Computed values

Within r2SCAN, a neutral Cu-on-Nb antisite in NbPd6Cu (P4/mmm) (32-atom cell) is found to have a density of states within about 0.4 eV of the Fermi energy of 0.838 states/eV per atom.

tetragonal La2Pd4As3P (#115) was studied in optB88-vdW, where its density of states within about 0.4 eV of the Fermi energy equals 0.355 states/eV per atom.

tetragonal TaVCo (#125) was studied in HSE06, where its density of states within about 0.4 eV of the Fermi energy equals 0.678 states/eV per atom.

A neutral Au vacancy in Pt3Au (R-3m) (36-atom cell) was studied in PBEsol (remark: doubtful: it relaxed to a cell whose proportions differ from the given one's by over 8%), where its density of states within about 0.4 eV of the Fermi energy equals 1.206 states/eV per atom.

Within rev-vdW-DF2, Si substituting for Al (7-fold site) in LaAl3Ge2 (P63/mmc) (1 in 18) is found to have a density of states within about 0.4 eV of the Fermi energy of 0.421 states/eV per atom.

Within r2SCAN+SOC, rhombohedral Mo2PtAl9 (#146) is found to have a density of states within about 0.4 eV of the Fermi energy of 0.373 states/eV per atom.

Within HSE06, monoclinic Sr3MgIn2 (#10) is found to have a density of states within about 0.4 eV of the Fermi energy of 0.576 states/eV per atom.

The neutral O interstitial in trigonal Mo3VS6Se2 (#156) (calculated in a cell of 36 atoms) was studied in r2SCAN+D3(BJ) (remark: doubtful: the cells may differ in a second way, such as a distortion that only some of them made, so their differences needn't come from the stated change), where its density of states within about 0.4 eV of the Fermi energy equals 0.130 states/eV per atom, its spin polarization P close to the Fermi level equals -41.84 %, its total spin moment m_s of the cell equals 2.793 μ_B and its maximum spin magnetic moment on a single atom equals 0.860 μ_B.

Cu substituting for Au (site 1 of 3) in Y4Au3Al (Pmm2) (1 in 12) was studied in r2SCAN, where its density of states within about 0.4 eV of the Fermi energy equals 0.788 states/eV per atom.

A neutral Te antisite on the Se site (site 1 of 4) in trigonal Mn3Se4Te2 (#156) (calculated in a cell of 36 atoms) was studied in r2SCAN+rVV10, where its density of states within about 0.4 eV of the Fermi energy equals 0.361 states/eV per atom, its spin polarization P close to the Fermi level equals 69.15 %, its total spin moment m_s of the cell equals 36.89 μ_B and its maximum spin magnetic moment on a single atom equals 3.597 μ_B.

tetragonal Ba9Ga4 (#87) was studied in HISS, where its density of states within about 0.4 eV of the Fermi energy equals 0.987 states/eV per atom.

Within r2SCAN, substitutional Li on the Pd site (5-fold site) in orthorhombic Ca2Pd3AgSb4 (#21) (substitution level 1/9) is found to have a density of states within about 0.4 eV of the Fermi energy of 0.387 states/eV per atom.

Within PBEsol, substitutional P on the S site in orthorhombic Pd3S (#63) (doped with 6.25% phosphorus) is found to have a density of states within about 0.4 eV of the Fermi energy of 0.577 states/eV per atom.

Substitutional Sr on the Nb site in C15 NbCr2 (substitution level 1/8) was studied in r2SCAN+SOC, where its density of states within about 0.4 eV of the Fermi energy equals 0.919 states/eV per atom.

A neutral Zr vacancy in tetragonal Zr4ZnGa (#124) (calculated in a cell of 24 atoms) was studied in PBEsol, where its density of states within about 0.4 eV of the Fermi energy equals 1.069 states/eV per atom.

Within OFR2, a neutral N interstitial in tetragonal Zr4N3 (#139) (calculated in a cell of 35 atoms) is found to have a density of states within about 0.4 eV of the Fermi energy of 0.417 states/eV per atom.

Within optB88-vdW, substitutional Mg on the Pt site in rhombohedral PtTe (#166) (doped with 3.85% magnesium) (remark: doubtful: the k-mesh, or the interpolation on it, may be too coarse) is found to have a density of states within about 0.4 eV of the Fermi energy of 0.468 states/eV per atom.

Within LDA, trigonal Hf6PtGe2 (#157) is found to have a density of states within about 0.4 eV of the Fermi energy of 0.897 states/eV per atom.

Within HSEsol, monoclinic ScRh4In3 (#12) is found to have a density of states within about 0.4 eV of the Fermi energy of 0.328 states/eV per atom.

A neutral Mg vacancy in MgScIr4Ga2 (P4/mmm) (32-atom cell) was studied in optB88-vdW, where its density of states within about 0.4 eV of the Fermi energy equals 0.322 states/eV per atom.

Within r2SCAN, substitutional Cu on the Fe site (site 3 of 3) in orthorhombic MnFe3B4 (#25) (substitution level 1/12) is found to have a density of states within about 0.4 eV of the Fermi energy of 0.414 states/eV per atom, a spin polarization P close to the Fermi level of -32.99 %, a total spin moment m_s of the cell of 30.74 μ_B and a maximum spin magnetic moment on a single atom of 2.459 μ_B.

A neutral Ir vacancy (next to 9 Ir and 3 Zn) in hexagonal Ir3Zn (#187) (calculated in a cell of 36 atoms) was studied in PBEsol, where its density of states within about 0.4 eV of the Fermi energy equals 0.989 states/eV per atom.

Within r2SCAN+SOC, a neutral Nb antisite on the Hf site (site 2 of 2) in orthorhombic Hf2ZrNbN4 (#25) (calculated in a cell of 32 atoms) is found to have a density of states within about 0.4 eV of the Fermi energy of 0.314 states/eV per atom.

Within SOGGA, substitutional Hg on the Zn site in monoclinic Ti5ZnGa2 (#12) (substitution level 1/4) is found to have a density of states within about 0.4 eV of the Fermi energy of 1.007 states/eV per atom.